* ordered Ta0.25Nb1.75Mo in No. 139: r²SCAN mass per unit volume 9.828 g cm⁻³, mean nearest-neighbour (NN) spacing 2.789 Å, lattice parameter a 4.574 Å, unit cell dimension c 19.62 Å, mean bond length at the Ta site for 8-fold coordination 2.862 Å, mean bond length at the Nb site for 8-fold coordination 2.819 Å
* B4 In1 P4 Sb1 in No. 82: r²SCAN mass per unit volume 4.462 g cm⁻³, mean nearest-neighbour (NN) spacing 2.076 Å, lattice parameter a 7.762 Å, unit cell dimension c 4.988 Å, average distance from the In site to its 4 nearest neighbors 2.456 Å
* Hg1 Pb2 Se4 Sn1 in No. 10: r²SCAN mass per unit volume 7.960 g cm⁻³, mean nearest-neighbour (NN) spacing 2.975 Å, lattice parameter a 7.383 Å, b-axis length 4.256 Å, unit cell dimension c 7.413 Å, lattice angle β of the conventional cell 110.0 °
* Ba1 Mo1 O4 in No. 63: GGA-PBEsol mass per unit volume 4.403 g cm⁻³, mean nearest-neighbour (NN) spacing 1.918 Å, lattice parameter a 7.915 Å, b-axis length 7.062 Å, unit cell dimension c 8.024 Å, average distance from the Ba site to its 8 nearest neighbors 2.768 Å [experimental value: Ba1 Mo1 O4 (I41/a): density 4.975 g/cm³ (298 K)]
* H4 K1 Na1 Rb2 in No. 65: HSE mass per unit volume 2.113 g cm⁻³, mean nearest-neighbour (NN) spacing 2.699 Å, lattice parameter a 8.073 Å, b-axis length 11.30 Å, unit cell dimension c 4.084 Å, average distance from the Na site to its 6 nearest neighbors 2.756 Å
* FeCo3Ga4 in P4/mmm: r²SCAN (remark: doubtful) mass per unit volume 8.862 g cm⁻³, mean nearest-neighbour (NN) spacing 2.480 Å, lattice parameter a 2.835 Å, unit cell dimension c 11.92 Å, average distance from the Fe site to its 14 nearest neighbors 2.745 Å
* Ca4 S7 Se1 Sn2 in No. 6: HSE mass per unit volume 3.581 g cm⁻³, mean nearest-neighbour (NN) spacing 2.630 Å, lattice parameter a 7.137 Å, b-axis length 3.962 Å, unit cell dimension c 11.50 Å, lattice angle β of the conventional cell 90.04 °
* Ac1 Rb1 Se2 in No. 194: r²SCAN mass per unit volume 5.320 g cm⁻³, mean nearest-neighbour (NN) spacing 3.237 Å, lattice parameter a 4.592 Å, unit cell dimension c 16.09 Å, average distance from the Se site to its 6 nearest neighbors 3.338 Å
* Ni1 Si3 V1 Zr1 in No. 38: r²SCAN mass per unit volume 5.440 g cm⁻³, mean nearest-neighbour (NN) spacing 2.470 Å, lattice parameter a 3.621 Å, b-axis length 3.670 Å, unit cell dimension c 13.10 Å, average distance from the V site to its 10 nearest neighbors 2.539 Å
* YCuNiP2 in I-4m2: r²SCAN mass per unit volume 6.239 g cm⁻³, mean nearest-neighbour (NN) spacing 2.439 Å, lattice parameter a 3.871 Å, unit cell dimension c 9.702 Å, average distance from the Y site to its 16 nearest neighbors 3.041 Å
* CdSn in Pm-3m: r²SCAN mass per unit volume 7.603 g cm⁻³, mean nearest-neighbour (NN) spacing 3.201 Å, lattice parameter a 3.696 Å, average distance from the Cd site to its 8 nearest neighbors 3.201 Å
* O4 P1 Rb2 Tl1 in No. 44: r²SCAN mass per unit volume 5.159 g cm⁻³, mean nearest-neighbour (NN) spacing 1.974 Å, lattice parameter a 5.824 Å, b-axis length 8.322 Å, unit cell dimension c 6.246 Å, average distance from the Rb site to its 7 nearest neighbors 2.982 Å
* AuAg in P-6m2: r²SCAN mass per unit volume 14.49 g cm⁻³, mean nearest-neighbour (NN) spacing 2.905 Å, lattice parameter a 2.905 Å, unit cell dimension c 4.781 Å, average distance from the Au site to its 12 nearest neighbors 2.912 Å
* Al2 As1 In2 Sb3 in No. 160: r²SCAN mass per unit volume 4.923 g cm⁻³, mean nearest-neighbour (NN) spacing 2.655 Å, lattice parameter a 4.413 Å, unit cell dimension c 43.42 Å, average distance from the As site to its 4 nearest neighbors 2.595 Å
* Mg1 Se2 Sn1 in No. 156: r²SCAN mass per unit volume 4.452 g cm⁻³, mean nearest-neighbour (NN) spacing 2.647 Å, lattice parameter a 4.197 Å, unit cell dimension c 7.357 Å, first-shell ⟨d⟩ at the Se site 2.689 Å
* ordered Ga0.75Al0.25As in No. 8: r²SCAN mass per unit volume 4.786 g cm⁻³, mean nearest-neighbour (NN) spacing 2.459 Å, lattice parameter a 13.53 Å, b-axis length 4.015 Å, unit cell dimension c 6.950 Å, lattice angle β of the conventional cell 99.88 °
* Cs2 F2 H4 K3 Na1 in No. 5: r²SCAN mass per unit volume 2.652 g cm⁻³, mean nearest-neighbour (NN) spacing 2.554 Å, lattice parameter a 6.534 Å, b-axis length 13.51 Å, unit cell dimension c 6.540 Å, lattice angle β of the conventional cell 103.5 °
* Cr1 W2 in No. 12: r²SCAN mass per unit volume 15.99 g cm⁻³, mean nearest-neighbour (NN) spacing 2.637 Å, lattice parameter a 9.223 Å, b-axis length 4.334 Å, unit cell dimension c 5.339 Å, lattice angle β of the conventional cell 125.2 °
* ordered NbSe1.75S0.25 in No. 160: r2SCAN+D3(BJ) mass per unit volume 6.076 g cm⁻³, mean nearest-neighbour (NN) spacing 2.539 Å, lattice parameter a 6.901 Å, unit cell dimension c 19.01 Å, mean bond length at the Se site for 3-fold coordination 2.603 Å, mean bond length at the S site for 3-fold coordination 2.444 Å
* Cu1 Ge1 N1 O1 in No. 59: r²SCAN mass per unit volume 6.695 g cm⁻³, mean nearest-neighbour (NN) spacing 1.962 Å, lattice parameter a 2.946 Å, b-axis length 3.797 Å, unit cell dimension c 7.369 Å, average distance from the Cu site to its 6 nearest neighbors 2.500 Å
* Ag2 Cu3 Ir1 in No. 164: r²SCAN mass per unit volume 11.88 g cm⁻³, mean nearest-neighbour (NN) spacing 2.663 Å, lattice parameter a 2.724 Å, unit cell dimension c 13.02 Å, average distance from the Ir site to its 12 nearest neighbors 2.668 Å
* Ru1 Ta1 Ti2 in No. 123: r²SCAN mass per unit volume 9.842 g cm⁻³, mean nearest-neighbour (NN) spacing 2.701 Å, lattice parameter a 3.069 Å, unit cell dimension c 6.765 Å, average distance from the Ta site to its 12 nearest neighbors 2.932 Å
* Cd1 Mg2 Pb1 Se6 Zn2 in No. 8: r²SCAN mass per unit volume 5.110 g cm⁻³, mean nearest-neighbour (NN) spacing 2.540 Å, lattice parameter a 15.20 Å, b-axis length 4.202 Å, unit cell dimension c 10.60 Å, lattice angle β of the conventional cell 111.0 °
* NiAgO2 in P2/m: r²SCAN mass per unit volume 7.187 g cm⁻³, mean nearest-neighbour (NN) spacing 1.929 Å, lattice parameter a 5.947 Å, b-axis length 2.793 Å, unit cell dimension c 6.116 Å, lattice angle β of the conventional cell 115.4 °